r²SCAN run on TlCuMnTeSe2 (P21/m) finished: ρλ figure of merit along the worst transport axis = 66.9 ×10⁻¹⁶ Ω m², spin polarization of the current = 73 %
r²SCAN run on Ca3Sn5 (Cmcm) finished: ρλ figure of merit along the worst transport axis = 38.6 ×10⁻¹⁶ Ω m²
r²SCAN run on ZrPt2 (Pnma) finished: ρλ figure of merit along the worst transport axis = 43.5 ×10⁻¹⁶ Ω m²
r²SCAN run on SrRh2GeAs (I4mm) finished: ρλ figure of merit along the worst transport axis = 18.7 ×10⁻¹⁶ Ω m²
r²SCAN run on BaAg3Zn (P63/mmc) finished: ρλ figure of merit along the worst transport axis = 17.4 ×10⁻¹⁶ Ω m²
r²SCAN run on Ti2VAuC (P4/mmm) finished: ρλ figure of merit along the worst transport axis = 23.4 ×10⁻¹⁶ Ω m²
r²SCAN run on La2Fe2Sn2C (C2/m) finished: ρλ figure of merit along the worst transport axis = 238 ×10⁻¹⁶ Ω m²
r²SCAN run on Fe4Pd5Cu (P4/mmm) finished: ρλ figure of merit along the worst transport axis = 12.9 ×10⁻¹⁶ Ω m², spin polarization of the current = 48 %